Simulation summary

Task: estimate the r2SCAN on HSE06 geometries result for a Li–Mn defect pair (LiGa–MnGa) in wurtzite gallium mononitride (space group No. 186) (charge -2, spin 2, about Cs symmetry, nucleus: Mn with 4 N at 1.85 to 2.04 Å, part of the defect and with the most spin) (remark: transition-metal guests' couplings missed their lab check; the orbital term is left out, and may be large).
Answer: isotropic ⁵⁵Mn hyperfine coupling a -78.3 MHz and axial ⁵⁵Mn hyperfine coupling b (A∥ = a + 2b) -20.0 MHz

Q: What does HSE06 hybrid DFT give for a Ba–Cu defect pair (Ba_{Hf}–Cu_{i}) in m-hafnium(IV) oxide (charge 0, spin 1/2, about C1 symmetry, nucleus: Hf with 7 O at 2.05 to 2.30 Å, 3.8 Å from the atom with the most spin) (remark: hardly checked against measurements for such a metal; the isotropic part lacks core polarization)?
A: The isotropic ¹⁷⁷Hf hyperfine coupling a is 5.33 MHz and the axial ¹⁷⁷Hf hyperfine coupling b (A∥ = a + 2b) is 0.99 MHz.

Q: What does HSE06 on r2SCAN geometries give for an O atom (bonded to 3 Ga; 3.32 Å from the defect) at an O vacancy holding two H (charge 0; as two H on metals; the missing O was bonded to 3 Ga; nearest metals Ga at 1.8 Å, Ga at 1.9 Å, Ga at 2.0 Å, Ga at 2.8 Å and Ga at 3.2 Å) in amorphous Ga2O3 (a-Ga2O3) (remark: such values missed their lab check; a learned potential made the glass)?
A: The quadrupole coupling C_Q of ¹⁷O is 5.61 MHz.

Q: What does LAK on r2SCAN geometries give for a Ga atom (bonded to 4 O; 2.71 Å from the defect) at an O vacancy with one H 4.1 Å away (charge -1; as H on metal; the missing O was bonded to 3 In and 1 Ga; the metals nearest to the vacant site are In at 1.6 Å, In at 1.7 Å, In at 2.5 Å, In at 3.3 Å and In at 3.4 Å) in amorphous In-Ga-Zn oxide (In:Ga:Zn = 4:1:1) (remark: such values missed their lab check; a learned potential made the glass; it may ionize in a larger cell; metals trap two of the electrons, and in HSE06 such forms are almost never as stable as charge +1)?
A: The quadrupole coupling C_Q of ⁷¹Ga is 22.0 MHz.

Q: What does r2SCAN-D4//ωB97X-D3(BJ) give for the gas-phase ligand exchange GeH4 + SiCl4 → GeH3Cl + SiHCl3 (remark: not checked against measurements)?
A: The reaction enthalpy at 298 K is 23.9 kJ/mol.

Q: What does r2SCAN+rVV10 give for a gain peak (mostly the O-H stretch of OH bonded to Hf and Si) in the infrared difference spectrum (after less before, reacting groups only, field normal to the surface, 20 cm-1 line width) of the step La-O-H* + HfCl4 → La-O-HfCl3* + HCl (earlier: LaCp3 binds at O-H and loses Cp as CpH, then H2O replaces the grafted group's Cp with OH, releasing CpH (twice)) on hydroxylated (101) face of α-cristobalite SiO2 with 4.9 OH nm⁻² present as single silanols (1.6 nm² supercell) (remark: not checked against measurements; other bonds also changed, which the equation doesn't show; the product may have lower forms)?
A: The infrared intensity gained (per cell, as that of one line of the same height) is 8.5 km/mol.

Task: estimate the collision-limit rate theory on PW6B95-D3(BJ)//ωB97X-D3(BJ) result for the gas-phase ligand exchange Zr(CH3)3Cl + Al(CH3)3 → Zr(CH3)4 + Al(CH3)2Cl (remark: not checked against measurements; no saddle was found, and the real rate may be far lower).
Answer: log10 of an upper bound on the rate constant in cm³ molecule⁻¹ s⁻¹ (100 °C, high-pressure limit) -15.0, log10 of an upper bound on the rate constant in cm³ molecule⁻¹ s⁻¹ (200 °C, high-pressure limit) -13.6, log10 of an upper bound on the rate constant in cm³ molecule⁻¹ s⁻¹ (300 °C, high-pressure limit) -12.7 and log10 of an upper bound on the rate constant in cm³ molecule⁻¹ s⁻¹ (400 °C, high-pressure limit) -12.1

Task: estimate the LAK on r2SCAN geometries result for an O atom (neighbours Ga at 1.92 Å (which has 4 O), In at 2.24 Å (5 O), In at 2.24 Å (6 O), In at 2.27 Å (6 O); 1.68 Å from the defect) at an O vacancy with one H 3.7 Å away (charge +1; as H on metal; the missing O was bonded to 3 In and 2 Zn; the metals nearest to the vacant site are Zn at 2.2 Å, In at 2.2 Å, In at 2.3 Å, In at 2.5 Å and Zn at 2.5 Å) in amorphous indium gallium zinc oxide with an atomic ratio of In:Ga:Zn = 2:1:3 (remark: such values missed their lab check; a learned potential made the glass).
Answer: quadrupole coupling C_Q of ¹⁷O 2.58 MHz and field-gradient asymmetry η 0.78

Q: What does PBEsol on rescaled r2SCAN geometries give for an interstitial S atom (S_{i}) in dinickel silicide (Ni2Si) (space group No. 62) (secondary low-lying site, S bonded to 4 Ni and 2 Si, Si sublattice distorted off its ideal sites, 1.04 Å from the nearest unrelaxed Si site) (remark: not checked against measurements; the small cell strains the interstitial, raising its energy)?
A: The relative energy (above r2SCAN's most stable site, which has S next to 4 Ni and 2 Si; without zero-point energy) is 0.10 eV.

Task: estimate the r2SCAN-D4//ωB97X-D3(BJ) result for the gas-phase ion-pair formation e⁻ + ZrF(NMe2) → ZrF⁻ + NMe2⁺ (rearranged) + e⁻ (remark: not checked against measurements; a ground state's spin is unsure).
Answer: thermochemical threshold energy at 0 K 8.99 eV

Q: What does harmonic transition-state theory on optB88-vdW//rev-vdW-DF2 give for *CH3CHCH2 → *CH3CHCH + *H on NiAl(100) (Al-terminated) (remark: the same calculation in rev-vdW-DF2 missed its lab check on barriers)?
A: The log10 of the forward rate constant in s⁻¹ (200 °C) is 1.7, the log10 of the forward rate constant in s⁻¹ (300 °C) is 3.8, the log10 of the forward rate constant in s⁻¹ (400 °C) is 5.2, the log10 of the backward rate constant in s⁻¹ (300 °C, per site at unit coverages) is 3.4 and the log10 of the reaction probability per collision from the gas (300 °C) is 0.0.

Q: What does r2SCAN+rVV10 give for the reaction N-H* + TiF4 → N-TiF3* + HF (first ligand exchange) on NH2/NH-terminated β-Si3N4(0001) (6.0 and 6.0 nm⁻², respectively) (1.50 nm² surface cell)?
A: The Ti-N distance at the transition state (a bond that the reaction forms) is 1.88 Å, the N-H distance at the transition state (a bond that the reaction breaks) is 1.59 Å and the Ti-F distance at the transition state (a bond that the reaction breaks) is 2.88 Å.

Task: estimate the rev-vdW-DF2 result for Si-terminated IrSi(011) with subsurface interstitial S (axis order b < a < c, 1.3 nm⁻² of S, most stable site (depth 2.15–4.3 Å)) (remark: a whole plane shifted sideways, so it may depend on the slab's size).
Answer: vibrational frequency of S in the fixed host (lowest of three modes) 376 cm⁻¹, vibrational frequency of S in the fixed host (middle of three modes) 422 cm⁻¹ and vibrational frequency of S in the fixed host (highest of three modes) 440 cm⁻¹

Task: estimate the r2SCAN+rVV10 result for an adatom of Au on free-standing monolayer WSe2 (2H) under 4% biaxial tension.
Answer: most stable charge with Fermi level in mid gap 0.00 e

Task: estimate the rev-vdW-DF2 result for HCOOH adsorbed on Ir(211) precovered with 1.6 (EtCp) per nm² (1.82 nm² cell) (remark: this method missed its lab check on clean surfaces).
Answer: adsorption energy (negative if bound) -1.09 eV

Task: estimate the r2SCAN+rVV10 result for a (110) superlattice of perovskite CaTiO3 and CaHfO3 (1 and 1 cation planes in turn, stress-free, space group P21/c, pseudocubic axes a ≤ b) (remark: this method missed its lab check).
Answer: soft-mode frequency along a 207 cm-1, soft-mode frequency along b 140 cm-1, soft-mode frequency along c 168 cm-1, soft-mode share of the ionic permittivity along a 0.34, soft-mode share of the ionic permittivity along b 0.11 and soft-mode share of the ionic permittivity along c 0.35

Task: estimate the result of a mean-field microkinetic model on r2SCAN+rVV10//rev-vdW-DF2 (worse than guessing on published processes) for a thermal MoOCl4–Si3H8 ALD cycle for MoSi2 on the Mo/Si-terminated (110) face of tetragonal MoSi2 (doses: 10 Pa for 2 s then 100 Pa for 10 s, with 5 s purges) (remark: this model missed its lab check; some by-products' volatility is assumed; no growth of MoSi2, with solid SiO2 favoured; that may be false, as this functional puts deposition too far uphill).
Answer: net Mo growth per cycle (400 °C) 0.00 atoms/nm² and net Si growth per cycle (400 °C) 0.00 atoms/nm²

Task: estimate the HISS result for Al on Ga's site with added F near the interface of amorphous Al2O3 on amorphous InGaZnO4 (0.4 Å into the amorphous InGaZnO4 from interface 1) (remark: one site in one model; includes a wider rearrangement of the stack; involves a charge at which the stack's own anions bond to each other; the same calculation in HSE06 missed its lab check).
Answer: transition level above valence band of amorphous InGaZnO4 (+2/-1) 2.21 eV

Task: estimate the RPBE + harmonic transition-state theory on rescaled r2SCAN geometries and vibrations result for He migration by the interstitial mechanism in Pd2Si (space group P-62m) (in the slowest direction, along [001]) (remark: not checked against measurements).
Answer: log10 of the diffusivity in m²/s (100 °C) -32.4, log10 of the diffusivity in m²/s (400 °C) -20.4, log10 of the diffusivity in m²/s (800 °C) -14.9, activation energy of diffusion (Arrhenius slope at 400 °C) 1.98 eV and log10 of the diffusion prefactor D0 in m²/s (400 °C) -5.6

Task: estimate the G0W0@ωB97X-D3(BJ)//ωB97X-D3(BJ) result for gaseous SiMe3(NMe2) (name: (dimethylamino)trimethylsilane (DMATMS)).
Answer: binding energy of occupied level 7 (counted from the highest, with levels of like energy grouped) 14.3 eV, binding energy of occupied level 8 (counted from the highest, with levels of like energy grouped) 15.0 eV, binding energy of occupied level 9 (counted from the highest, with levels of like energy grouped) 15.2 eV, binding energy of occupied level 10 (counted from the highest, with levels of like energy grouped) 15.5 eV and binding energy of occupied level 11 (counted from the highest, with levels of like energy grouped) 16.7 eV

Task: estimate the G0W0@ωB97X-D3(BJ)//ωB97X-D3(BJ) result for gaseous IrOF (name: fluorooxoiridium) (remark: not checked against measurements).
Answer: binding energy of occupied level 7 (counted from the highest, with levels of like energy grouped) 31.3 eV and binding energy of occupied level 8 (counted from the highest, with levels of like energy grouped) 37.4 eV

Q: What does r2SCAN with semicore states give for a Zn atom (bonded to 4 O at 1.89 to 2.09 Å) in amorphous In-Ga-Zn oxide (In:Ga:Zn = 2:1:2) (defect-free, quenched sample 6) (remark: such values missed their lab check; a learned potential made the glass)?
A: The quadrupole coupling C_Q of ⁶⁷Zn is 21.7 MHz.

Q: What does r2SCAN meta-GGA give for an ordered alloy with La on 1 of 16 Mo sites in Mo (space group Im-3m) (neutral Mo15La cell of symmetry Pm-3m, in tension along [100], other stresses relaxed)?
A: The transverse strain (along [010], at 1% tensile strain) is -0.2 %, the transverse strain (along [010], at 2.5% tensile strain) is -0.6 %, the transverse strain (along [010], at 5% tensile strain) is -1.1 %, the transverse strain (along [010], at 7.5% tensile strain) is -1.7 %, the transverse strain (along [010], at 8.8% tensile strain) is -2.0 % and the transverse strain (along [010], at 10% tensile strain) is -2.3 %.

Q: What does r2SCAN meta-GGA give for a vacancy–H defect pair (V_{S}–H_{i}) in 2H-moly disulfide (2H polytype, at the measured lattice, charge +1, C3v symmetry, local vibrational mode: the 2nd highest of 2, 2-fold degenerate)?
A: The isotope shift of the harmonic wavenumber (D in place of the defect's H) is -224.3 cm-1 and the harmonic H/D wavenumber ratio (D in place of the defect's H) is 1.405.